compound  symmetry  case  theory  remark  result
α-Al2O3  R-3c  Ge on Al's site next to La on Al's site, charge 0, spin 1/2, about C1 symmetry, nucleus: Ge with 6 O at 1.94 to 2.15 Å, part of the defect and with the most spin  r²SCAN on HSE06 geometries  this charge is never the stable one  quadrupole coupling eQVzz/h of ⁷³Ge 17.9 MHz; net spin on the atom (in its Voronoi cell) 0.401 electrons
GaN  -  F–Ge complex (F_i–Ge_Ga), charge +1, spin 1/2, about C1 symmetry, nucleus: Ge with 4 N at 1.89 to 1.91 Å, part of the defect, 4.11 Å from the atom with the most spin  HSE  this charge is never the stable one  quadrupole coupling eQVzz/h of ⁷³Ge -12.5 MHz; field-gradient asymmetry η 0.08; net spin on the atom (in its Voronoi cell) 0.000 electrons
rutile GeO2  No. 136  Au dopant on a Ge site (Au_Ge), charge -1, spin 1, about D2h symmetry, nucleus: Ge with 6 O at 1.84 to 1.91 Å, 3.44 Å from the atom with the most spin, mean of 4 alike  HSE  -  quadrupole coupling eQVzz/h of ⁷³Ge 11.1 MHz; field-gradient asymmetry η 0.84; net spin on the atom (in its Voronoi cell) 0.002 electrons; net d spin on the atom (in its PAW sphere) 0.001 electrons